First-principles data

| formula | symmetry | theory | density [g/cm³] | energy above competing phases [meV/atom] | cohesive energy [eV/atom] | states at Fermi level [per eV per atom] |
|---|---|---|---|---|---|---|
| Sc6AsS4 | Cmcm | r2SCAN meta-GGA | 3.85 | 13 | 5.37 | 0.63 |